According to HSE06 hybrid DFT, Li on Ga's site next to Zn on Ga's site in wurtzite GaN [P63mc] (net spin 1 μB at charge 0 and 2 μB at charge -1, in a metastable form at charge -1) has a mass-weighted displacement ΔQ between the charge states (0/-1) of 3.24 amu^½ Å and a largest displacement of an atom between the charge states (0/-1) of 0.32 Å. At the r²SCAN+rVV10 level, rutile TiO2 codoped with 1 Mg_Ti and 1 W_Ti per 16 f.u. (lowest-energy configuration found, zero stress, Fmm2, ideal rutile axes a ≤ b) (remark: not checked against measurements; functionals disagree on how polar it is; the cell is polar, so this may be a frozen ferroelectric's response; undoped rutile TiO2 comes out much too soft; includes local shifts around the defects) shows an ionic polarization from formal charges of 1.0 μC/cm².